{"formula": "PdKPS₄(112) slab", "sg": "P4₂/mnm", "case": "terminated by a half layer of P over S, from the bulk band edges", "xc": "hybrid DFT (HSE06)", "valence band maximum below the vacuum level [eV]": 6.2}
{"formula": "strontium zinc niobium oxide (Sr₃ZnNb₂O₉)", "sg": "P3̄m1", "case": "(101̄1) slab, terminated by a half layer of ZnO₂ over SrO, from the bulk band edges", "xc": "DFT (r2SCAN)", "valence band maximum below the vacuum level [eV]": 5.8}